DFT results

- WMoTe2S2, sheet: LDA (remark: doubtful: it includes the strain energy of another functional's geometry) alloy formation energy referenced to the corresponding WMoTe4 and WMoS4 sheets 5.523 meV atom⁻¹
- ZnSc2O4 in Fd-3m, No. 227: PBE frequency of the highest optical mode at Γ in the computed cell 601.6 cm^-1, Poisson's ratio (Hill) 0.284, longitudinal acoustic velocity (polycrystalline average) 7.610 km/s, v_t (polycrystal) 4.180 km/s, Θ_D (elastic) 603.1 K
- GaAl5N6 in P3m1, C substituting for N (site 5 of 6), 1 in 24: SevenNet-0 (machine-learned potential) substitutional energy 3.26 eV
- SrAl4 in I4/mmm, No. 139, neutral interstitial nitrogen, supercell size: 25 atoms: r2SCAN largest host-atom relaxation distance 0.321 Å
- AuCuSn2, (010) film, ~11 Å slab cut parallel to the {0001} planes of the hexagonal parent structure: PBE D(E) averaged from about 0.2 eV below to about 0.2 eV above E_F 0.535 states/eV per atom
- HfZrTa2Te8 in P2/m, No. 10, niobium substitutional on tantalum (site 2 of 2), 1 in every 4 substituted: r2SCAN+D3(BJ) D(E) averaged from about 0.4 eV below to about 0.4 eV above E_F 0.432 states/eV per atom
- dhcp Al in P63/mmc, (0001) surface, 11.8 Å film: PBEsol vacuum work function 4.11 eV; vs measured: Al (phase not stated): work function 4.25 eV (vacuum work function)
- PtNiSi2 (1 0 0) surface in Pmn2_1, No. 31, t_film = 3.5 Å: r2SCAN D(E) averaged from about 0.2 eV below to about 0.2 eV above E_F 0.571 states/eV per atom
- Al4P3As in R3m, No. 160, sulfur substitutional on phosphorus (site 2 of 3), 1 in every 12 substituted: PBE+D4 (remark: doubtful) total magnetic moment per cell 0.330 Bohr magnetons, largest atomic spin magnetic moment 0.067 Bohr magnetons
- Sn2SSe3 in Pm, No. 6, sheet, 2-layer stack: PBE+D2 (remark: doubtful) electron affinity χ 5.41 eV
- hafnium titanate in Pmma, No. 51: PBE cell length a 3.929 Å, b 3.911 Å, c-axis length 10.16 Å
- PtPdSi2 (0 1 0) surface in P2_1/m, No. 11, t_film = 7.2 Å: PBE vacuum work function 4.78 eV